Calculated properties

| Crystal | Symmetry | Functional | Maximum local moment m_max [μ_B] | Magnetization [T] | abs(P(EF)) [%] | Energy advantage of parallel spin alignment over the best alternative arrangement [meV per magnetic atom] |
|---|---|---|---|---|---|---|
| MnCo intermetallic | Pm-3m | DFT-r2SCAN | 3.02 | 2.05 | 85 | 48 |